Simulation summary

| Compound | Symmetry | Functional | Remark | Result |
|---|---|---|---|---|
| In2SnTe | I-42d, #122 | r2SCAN + SOC | The undoped crystal's own electrons and holes change the coefficient by 10 μV/K or more up to 10¹⁹ per cm³ at 300 K, up to 10¹⁹ at 600 K and up to 10²⁰ at 900 K, and the second set's often at heavier doping and lower temperature too. Those values, of which some even have their sign reversed, hang on the gap, and on giving electrons and holes the same relaxation time. r2SCAN usually makes a gap too narrow. HSE06 gives these bands a gap of 0.19 eV | intrinsic S at T = 300 K (DOS scattering model) -22 μV/K; intrinsic S at T = 600 K (DOS scattering model) -9 μV/K; intrinsic S at T = 900 K (DOS scattering model) -10 μV/K |
| InF2 | C2/c, #15 | r²SCAN | - | 1D u_rms(In) at 0 K 0.044 Å; 1D u_rms(F) at 0 K 0.072 Å |